First-principles data

formula & system & theory & remark & ¹⁷O quadrupolar coupling constant C_Q [MHz] \\
\hline
amorphous InGaZnO4 of low density (4.75 g/cm³) & O atom (bonded to 1 In and 2 Zn; 3.63 Å from the defect) at an O vacancy holding two H (charge +2; as one H on metal and a hydroxyl; the missing O was bonded to 1 In, 1 Ga and 1 Zn; nearest metals Ga at 1.8 Å, In at 2.1 Å, Zn at 2.6 Å, Ga at 3.1 Å and Zn at 3.8 Å) & LAK on r2SCAN geometries & such values missed their lab check; a learned potential made the glass & 4.30 \\